{"formula": "clean molybdenum (110) surface", "case": "ordered monolayer of the carboxylic acid C12H24O2 (R-COOH → RCOO* + ½ H2, R = undecyl)", "xc": "optB88-vdW on rev-vdW-DF2 geometries", "remark": "not checked against measurements; a small difference, which magnifies errors; at one density or more, a carboxylate has bent over, and binds through its carbon too", "reaction energy per added molecule (on going from 3.58 to 4.09 per nm², negative if favourable) [eV]": -3.1, "reaction energy per added molecule (on going from 4.09 to 4.77 per nm², negative if favourable) [eV]": -3.6}
{"formula": "amorphous Al2O3 with 7.2 F per nm²", "case": "inhibitor layer of aniline (bound by aniline → aniline*), 1.11 nm² cell", "xc": "optB88-vdW//r2SCAN+rVV10", "remark": "r2SCAN+rVV10 missed its lab check on layers' densities and losses; one more molecule would fit; one patch of a glass that a learned potential made; the slab has a lower form", "reaction energy per added molecule (from 0 to 0.9 per nm²) [eV]": -2.10, "reaction energy per added molecule (from 0.9 to 1.8 per nm²) [eV]": -1.21}
{"formula": "pristine Ru(0001)", "case": "inhibitor layer of 1,3-diisopropylimidazol-2-ylidene (bound by IiPr → C9H15N2* + ½ H2), lateral cell area: 1.57 nm²", "xc": "RPBE//r2SCAN+rVV10", "remark": "r2SCAN+rVV10 missed its lab check on layers' densities and losses; its electronic state is in doubt", "reaction energy per added molecule (from 1.9 to 2.5 per nm²) [eV]": 3.03}
{"formula": "pristine Co(0001)", "case": "inhibitor layer of bis(dimethylamino)dimethylsilane (bound by SiMe2(NMe2)2 → SiC6H17N2* + ½ H2), lateral cell area: 1.47 nm²", "xc": "RPBE//r2SCAN+rVV10", "remark": "r2SCAN+rVV10 missed its lab check on layers' densities and losses; another form might fill its gaps", "reaction energy per added molecule (from 0 to 0.7 per nm²) [eV]": 1.48, "reaction energy per added molecule (from 0.7 to 1.4 per nm²) [eV]": 2.08}
{"formula": "clean copper (111) surface", "case": "ordered monolayer of the amine C18H39N (R-NH2 → RNH2*, R = octadecyl)", "xc": "optB88-vdW on rev-vdW-DF2 geometries", "remark": "not checked against measurements; a small difference, which magnifies errors", "reaction energy per added molecule (on going from 3.64 to 4.55 per nm², negative if favourable) [eV]": -2.5, "reaction energy per added molecule (on going from 4.55 to 5.21 per nm², negative if favourable) [eV]": -2.3}
{"formula": "bare TiN(100)", "case": "inhibitor layer of HCOOH (bound by HCOOH → CHO2* + ½ H2), 1.78 nm² cell", "xc": "rev-vdW-DF2//r2SCAN+rVV10", "remark": "r2SCAN+rVV10 missed its lab check on layers' densities and losses; its electronic state is in doubt", "reaction energy per added molecule (from 3.9 to 4.5 per nm²) [eV]": -2.18, "reaction energy per added molecule (from 4.5 to 5 per nm²) [eV]": -2.16, "reaction energy per added molecule (from 5 to 5.6 per nm²) [eV]": -2.05, "reaction energy per added molecule (from 5.6 to 6.2 per nm²) [eV]": 0.01}
{"formula": "a-SiO2 with an OH site density of 4.1 sites/nm²", "case": "inhibitor layer of octylphosphonic acid (bound by OctPO3H2 + OH* → PC8H18O3* + H2O), lateral cell area: 1.45 nm²", "xc": "optB88-vdW//r2SCAN+rVV10", "remark": "r2SCAN+rVV10 missed its lab check on layers' densities and losses; one patch of a glass that a learned potential made; the slab has a lower form", "reaction energy per added molecule (from 0 to 0.7 per nm²) [eV]": -1.49, "reaction energy per added molecule (from 0.7 to 1.4 per nm²) [eV]": -1.22, "reaction energy per added molecule (from 1.4 to 2.1 per nm²) [eV]": -0.95, "reaction energy per added molecule (from 2.1 to 2.8 per nm²) [eV]": -1.16, "reaction energy per added molecule (from 2.8 to 3.4 per nm²) [eV]": -0.55, "reaction energy per added molecule (from 3.4 to 4.1 per nm²) [eV]": -1.24}
{"formula": "pristine W(110)", "case": "inhibitor layer of tris(dimethylamino)(methyl)silane (bound by SiMe(NMe2)3 → SiC5H15N2* + C2H6N*), lateral cell area: 1.48 nm²", "xc": "optB88-vdW//r2SCAN+rVV10", "remark": "r2SCAN+rVV10 missed its lab check on layers' densities and losses", "reaction energy per added molecule (from 0 to 0.7 per nm²) [eV]": -3.45, "reaction energy per added molecule (from 0.7 to 1.3 per nm²) [eV]": -2.29, "reaction energy per added molecule (from 1.3 to 2 per nm²) [eV]": 4.09}
{"formula": "NiSi(010) without adsorbates, in the Pnma convention that takes b as the shortest axis", "case": "inhibitor layer of butanethiol (bound by BuSH → C4H9S* + H*), lateral cell area: 1.13 nm²", "xc": "optB88-vdW//r2SCAN+rVV10", "remark": "r2SCAN+rVV10 missed its lab check on layers' densities and losses; the slab has a lower form", "reaction energy per added molecule (from 0 to 0.9 per nm²) [eV]": -2.40, "reaction energy per added molecule (from 0.9 to 1.8 per nm²) [eV]": -2.07, "reaction energy per added molecule (from 1.8 to 2.7 per nm²) [eV]": -1.75, "reaction energy per added molecule (from 2.7 to 3.5 per nm²) [eV]": -1.81, "reaction energy per added molecule (from 3.5 to 4.4 per nm²) [eV]": -1.25, "reaction energy per added molecule (from 4.4 to 5.3 per nm²) [eV]": -0.53}
{"formula": "amorphous WO3 slab with a surface OH density of 4.1 per nm², modeling the native oxide on tungsten", "case": "inhibitor layer of acetylacetone (enol) (bound by Hacac → C5H7O2* + H*), lateral cell area: 1.46 nm²", "xc": "optB88-vdW//r2SCAN+rVV10", "remark": "r2SCAN+rVV10 missed its lab check on layers' densities and losses; one more molecule would fit; one patch of a glass that a learned potential made; this layer may not form", "reaction energy per added molecule (from 0 to 0.7 per nm²) [eV]": -1.35, "reaction energy per added molecule (from 0.7 to 1.4 per nm²) [eV]": -0.25}
{"formula": "a-HfO2 with an OH site density of 6.7 sites/nm²", "case": "inhibitor layer of diethyl sulfide (bound by Et2S → Et2S*), lateral cell area: 1.19 nm²", "xc": "rev-vdW-DF2//r2SCAN+rVV10", "remark": "r2SCAN+rVV10 missed its lab check on layers' densities and losses; one patch of a glass that a learned potential made; this layer may not form", "reaction energy per added molecule (from 0 to 0.8 per nm²) [eV]": -1.03, "reaction energy per added molecule (from 0.8 to 1.7 per nm²) [eV]": -0.58, "reaction energy per added molecule (from 1.7 to 2.5 per nm²) [eV]": -0.67}
{"formula": "β-Si3N4(0001) surface with OH and NH densities of 6.0 and 6.0 nm⁻², respectively", "case": "inhibitor layer of butanal (bound by butanal + H* → C4H9O*), lateral cell area: 1.50 nm²", "xc": "ωB97M-V//r2SCAN+rVV10", "remark": "r2SCAN+rVV10 missed its lab check on layers' densities and losses; the slab has a lower form; this layer may not form", "reaction energy per added molecule (from 0 to 0.7 per nm²) [eV]": -0.93, "reaction energy per added molecule (from 0.7 to 1.3 per nm²) [eV]": -0.95, "reaction energy per added molecule (from 1.3 to 2 per nm²) [eV]": -0.98, "reaction energy per added molecule (from 2 to 2.7 per nm²) [eV]": -0.78, "reaction energy per added molecule (from 2.7 to 3.3 per nm²) [eV]": -0.67, "reaction energy per added molecule (from 3.3 to 4 per nm²) [eV]": -0.64}
{"formula": "(0001) facet of wurtzite-type ZnO bearing 5.6 bridging hydroxyl (OH) groups per square nanometer", "case": "inhibitor layer of butanethiol (bound by BuSH + OH* → C4H9S* + H2O), lateral cell area: 1.44 nm²", "xc": "r2SCAN+rVV10", "remark": "this method missed its lab check on layers' densities and losses", "reaction energy per added molecule (from 0 to 0.7 per nm²) [eV]": -0.76, "reaction energy per added molecule (from 0.7 to 1.4 per nm²) [eV]": -0.81, "reaction energy per added molecule (from 1.4 to 2.1 per nm²) [eV]": -0.88, "reaction energy per added molecule (from 2.1 to 2.8 per nm²) [eV]": -0.83, "reaction energy per added molecule (from 2.8 to 3.5 per nm²) [eV]": -0.50, "reaction energy per added molecule (from 3.5 to 4.2 per nm²) [eV]": -1.00}
{"formula": "pristine Pt(111)", "case": "inhibitor layer of bis(dimethylamino)dimethylsilane (bound by SiMe2(NMe2)2 → SiC6H17N2* + ½ H2), lateral cell area: 1.67 nm²", "xc": "optB88-vdW//r2SCAN+rVV10", "remark": "r2SCAN+rVV10 missed its lab check on layers' densities and losses; another form might fill its gaps", "reaction energy per added molecule (from 0.6 to 1.2 per nm²) [eV]": -1.05, "reaction energy per added molecule (from 1.2 to 1.8 per nm²) [eV]": -0.52}
{"formula": "clean TiSi2(001) with the C54 structure", "case": "inhibitor layer of butylphosphonic acid (bound by BuPO3H2 → PC4H10O3* + H*), lateral cell area: 1.57 nm²", "xc": "RPBE//r2SCAN+rVV10", "remark": "r2SCAN+rVV10 missed its lab check on layers' densities and losses; sensitive to the site; the slab has a lower form", "reaction energy per added molecule (from 3.8 to 4.5 per nm²) [eV]": 1.82}
{"formula": "bare Cu2O(111)", "case": "ordered monolayer of the sulfonic acid C10H5F17O3S (R-SO3H → RSO3* + H*, R = 1H,1H,2H,2H-perfluorodecyl, H* on a surface anion)", "xc": "r2SCAN+rVV10 on rev-vdW-DF2 geometries", "remark": "not checked against measurements; a non-stoichiometric surface may be more stable; a small difference, which magnifies errors; at one density or more, includes a rearrangement of the surface", "reaction energy per added molecule (on going from 1.61 to 2.15 per nm², negative if favourable) [eV]": -3.4, "reaction energy per added molecule (on going from 2.15 to 3.23 per nm², negative if favourable) [eV]": -3.6}
{"formula": "wurtzite CoO(0001) with 5.7 bridging OH per nm² (a model of native cobalt oxide)", "case": "inhibitor layer of pyridine (bound by pyridine → pyridine*), lateral cell area: 1.40 nm²", "xc": "optB88-vdW//r2SCAN+rVV10", "remark": "r2SCAN+rVV10 missed its lab check on layers' densities and losses; this layer may not form; this method nearly closes the oxide's gap", "reaction energy per added molecule (from 0 to 0.7 per nm²) [eV]": -1.13, "reaction energy per added molecule (from 0.7 to 1.4 per nm²) [eV]": -1.21, "reaction energy per added molecule (from 1.4 to 2.1 per nm²) [eV]": -1.33, "reaction energy per added molecule (from 2.1 to 2.8 per nm²) [eV]": -1.52, "reaction energy per added molecule (from 2.8 to 3.6 per nm²) [eV]": -0.01}
{"formula": "bare NiAl(110)", "case": "inhibitor layer of aniline (bound by aniline → C6H6N* + ½ H2), 0.92 nm² cell", "xc": "optB88-vdW//r2SCAN+rVV10", "remark": "r2SCAN+rVV10 missed its lab check on layers' densities and losses", "reaction energy per added molecule (from 0 to 1.1 per nm²) [eV]": -0.57, "reaction energy per added molecule (from 1.1 to 2.2 per nm²) [eV]": -0.77, "reaction energy per added molecule (from 2.2 to 3.2 per nm²) [eV]": -0.80, "reaction energy per added molecule (from 3.2 to 4.3 per nm²) [eV]": -0.86, "reaction energy per added molecule (from 4.3 to 5.4 per nm²) [eV]": 0.53}
{"formula": "bare anatase TiO2(101) slab", "case": "ordered monolayer of the carboxylic acid C7H6O2 (R-COOH → RCOO* + H*, R = phenyl, H* on a surface anion)", "xc": "r2SCAN+rVV10 on rev-vdW-DF2 geometries", "remark": "not checked against measurements; a small difference, which magnifies errors", "reaction energy per added molecule (on going from 2.58 to 3.45 per nm², negative if favourable) [eV]": -1.8}